crystal & symmetry & case & method & remark & result \\
\hline
KScO2 & R-3m & - & DFT (LDA) & - & heat of formation -3.14 eV/atom \\
TiTa2Nb2N5 & C2/m & (100) surface, 6.9 Å film & DFT-PBEsol & - & work function φ 3.30 eV \\
monoclinic ordered Sc0.125Al0.875N & Pm & neutral Sc(Al) (site 4 of 7), pure-element reservoirs, 32-atom supercell & MACE-MPA-0 (machine-learned potential) & - & formation energy E_f 0.04 eV \\
pyrochlore Mn2In2O7 & - & - & DFT-PBE & - & largest local spin magnetic moment μ_spin 2.718 μB \\
monoclinic ordered Ga0.5Al1.5BAs3 & Cm & - & DFT-PBE & - & crystallographic density D_x 4.287 g/cm³; average distance from each atom to its closest neighbor 2.259 Å; a-axis length 14.35 Å; b-axis length 3.791 Å; c lattice constant 9.170 Å; conventional unit-cell parameter β 105.1 deg \\
β-PbLi & - & - & DFT-PBEsol & - & average DOS within approximately ±0.2 eV of the Fermi level 0.342 states/eV per atom; mean Fermi velocity ⟨v_F⟩ 13.99 10⁵ m/s \\
Ti2Te2P & R-3m & sheet, 2 layers & rev-vdW-DF2 & - & average DOS within approximately ±0.2 eV of the Fermi level 0.466 states/eV per atom \\
monoclinic Te5Se (100) & C2 & 5.9-Å-thick slab & DFT (LDA) & - & electron affinity (EA) 5.15 eV \\
rhombohedral AlBiSc2O6 & R-3 & - & AM05 & - & heat of formation -2.70 eV/atom \\
FeCo2 & - & (0001) film, about 12 Å thick ({111} on the underlying cubic axes), with Ir for the outermost Co & DFT-PBEsol & - & average distance from each atom to its closest neighbor 2.453 Å; thickness between the outermost atoms 10.32 Å; distance from a substituted site to the nearest host atom in the film 2.557 Å \\
rhombohedral HgCdPCl & R3m & 2D sheet, 1-layer & r²SCAN+D3(BJ) & doubtful: it includes the strain energy of another functional's geometry & heat of formation -0.29 eV/atom \\
rhombohedral SiC3 (11-20) & R3m & 4.2-Å-thick slab & PBE+D3(BJ) & doubtful: it includes the strain energy of another functional's geometry & surface formation energy 2.21 J/m² \\